First-principles data

r2SCAN gives B₄Ta₂Ti (Immm) a net magnetization of 0.00 Bohr magnetons per atom.